formula; symmetry; case; functional; remark; mean electron effective mass [electron masses]
Al2GaAs3; Cc, monoclinic; -; LAK; doubtful; 0.36
InGa2Al2P2As3; Pm; -; r²SCAN; -; 0.12
In2SeS; R3m, rhombohedral; two-dimensional (2D) nanosheet, number of layers: 3; r²SCAN+D3(BJ); -; 0.19
ScGeBiTe4; R3m, rhombohedral; two-dimensional (2D) nanosheet, layer number N = 1; r²SCAN+rVV10; -; 0.53
Bi2Te3; R-3m, rhombohedral; two-dimensional (2D) nanosheet, layer number N = 1; r²SCAN+rVV10; -; 0.11
AsPTe3; C2/m, monoclinic; two-dimensional (2D) nanosheet, number of layers: 3; r²SCAN+D3(BJ); -; 0.09
ScInN2; C2/m, monoclinic; -; GGA-PBE; doubtful; 0.45
Pb6S3Se2Te; C2/m; -; GGA-PBEsol; doubtful: the gap is so narrow that the bands may be inverted; 0.11
Mg5Zn2O7; C2/m, monoclinic; -; PBE+D3; -; 0.31
3R-WS2; R3m, rhombohedral; two-dimensional (2D) nanosheet, layer number N = 1; PBE+rVV10L; -; 0.30
InAlGaSbAs2; C2, monoclinic; -; r²SCAN+D3(BJ); -; 0.05
SnSi5C6; Pm; -; GGA-PBE; -; 0.30
Mg2CdPbF8; I4/mmm, tetragonal; -; r²SCAN; -; 1.89
SiGeAs2O; P2_1, monoclinic; -; GGA-PBEsol; -; 0.31
Cs2Au2Br3Cl3; Fmm2, orthorhombic; -; DFT-LDA; -; 0.30
SnGe2SiO8; P-1, triclinic; -; r²SCAN+D3(BJ); -; 0.29
YInO3; R32; -; GGA-PBEsol; -; 0.32
CsAlS2; C2/c, monoclinic; -; SCAN; -; 0.34
Li2GeSeS2; Cc, monoclinic; -; GGA-PBEsol; -; 0.46
Zr2TiSnN4Cl4; Fmm2, orthorhombic; -; r²SCAN+rVV10; -; 0.83
ZrSn2S6; -; two-dimensional (2D) nanosheet; r²SCAN; -; 0.73
Sr2HfTiO6; I4/m, tetragonal; -; GGA-PBE; doubtful; 0.80
SnPtS2Se2; P2/m, monoclinic; two-dimensional (2D) nanosheet, number of layers: 3; r²SCAN+D3(BJ); -; 0.57
Bi2Se2IBr; Pmn2_1, orthorhombic; -; GGA-PBEsol; -; 0.27
Ga6AsN5; P31m, trigonal; -; GGA-PBE; -; 0.13
K3GaP2; C2/c, monoclinic; -; GGA-PBE; -; 0.33
Ga3AlIn2N6; P31m, trigonal; -; RPBE; -; 0.15
Al10As2Sb5P3; Pm, monoclinic; -; GGA-PBE; doubtful; 0.26
In3Ga3AlBN8; Cm, monoclinic; -; DFT-LDA; -; 0.12
InGa2AlSb2As2; Cm, monoclinic; -; r²SCAN; doubtful; 0.15
Sr3ZrHfTiO9; Amm2, orthorhombic; -; RPBE; -; 0.79
LiAgCl2; Pmmn, orthorhombic; -; GGA-PBEsol; -; 0.38